| Compound | System | Theory | Remark | Result |
|---|---|---|---|---|
| α-cristobalite SiO₂(101) surface with a single-silanol density of 4.9 nm⁻² | reaction O-AlMe(OiPr)* + O3 → O-AlMe(OCMe2-OOOH)* (oxidant's insertion; following O-H* + AlMe2(OiPr) → O-AlMe(OiPr)* + CH4; the grafted Al is bonded to one O and one OH of the surface), 1.63 nm² cell | r²SCAN+rVV10 | not checked against measurements; a lower path may exist; a spin crossing wasn't calculated; one determinant describes ozone poorly; the saddle covers only part of the step | activation barrier (from the adsorbed state) 0.49 eV; transition-state energy (relative to the separated reactants) 0.06 eV |
| β-Si₃N₄(0001) surface with 6.0 NH₂/nm² and 6.0 NH/nm² | reaction N-Hf(NEtMe)3* + NH3 → N-Hf(NH2)(NEtMe)2* + HNEtMe (co-reactant's ligand exchange; following N-H* + Hf(NEtMe)4 → N-Hf(NEtMe)3* + HNEtMe; the grafted Hf is bonded to one NH and one NH2 of the surface), 1.50 nm² cell | RPBE//r²SCAN+rVV10 | r2SCAN+rVV10 missed its lab check on barriers | activation barrier (from the adsorbed state) 1.17 eV; transition-state energy (relative to the separated reactants) 0.76 eV; reverse barrier (from the adsorbed products) 0.25 eV |
| hydroxylated monoclinic HfO2(-111), with 2.3 terminal OH and 2.3 bridging OH per nm² | reaction O-H* + O-Hf(NEt2)3* → (O)2Hf(NEt2)2* + HNEt2 (later ligand exchange; following O-H* + Hf(NEt2)4 → O-Hf(NEt2)3* + HNEt2; the grafted Hf is bonded to two O of the surface), 1.31 nm² cell | RPBE//r²SCAN+rVV10 | r2SCAN+rVV10 missed its lab check on barriers; a higher saddle may lie on the way | activation barrier 0.45 eV; reverse barrier (from the adsorbed products) 0.62 eV; overall barrier (largest rise from any state to a later one, desorption included) 0.45 eV |
| Cl-terminated Si(100)-(2×1), one Cl per dimer atom | etch step (*Ge)2SiCl2 → the surface without it + SiCl2(g) (SiCl2 leaving; once the site has reacted with 1 Cl2; Ge in place of two of the site's Si neighbours), 1.18 nm² cell | RPBE//r²SCAN+rVV10 | r2SCAN+rVV10 missed its lab check on barriers; a lower path may exist; includes the strain of a crowded layer | activation barrier 0.16 eV; reverse barrier (from the adsorbed products) 0.67 eV; overall barrier (largest rise from any state to a later one, desorption included) 0.16 eV |